compound & case & theory & remark & C_Q (e²qQ/h) of ⁶⁷Zn [MHz] & EFG tensor asymmetry \\
\hline
amorphous phase of InGaZnO$_4$ (3 K/ps quench) & Zn atom (bonded to 5 O at 1.99 to 2.20 Å), quenched structure 1, no defects & r²SCAN & such values missed their lab check; a learned potential made the glass & -12.2 & 0.45 \\
amorphous 2:2:1 indium-gallium-zinc oxide & Zn atom (with a share of the trapped electrons; neighbours O at 2.02, 2.09 and 2.22 Å; nearest metal Zn at 2.50 Å; 5.04 Å from the defect) at interstitial H (charge -1; as a hydroxyl; nearest metals Ga at 2.4 Å, Zn at 2.6 Å, Zn at 2.6 Å, In at 2.8 Å and Ga at 2.9 Å) & HSE06 on r²SCAN geometries & such values missed their lab check; a learned potential made the glass; it may ionize in a larger cell; metals trap two of the electrons, and in HSE06 such forms are almost never as stable as charge +1 & 31.1 & 0.26 \\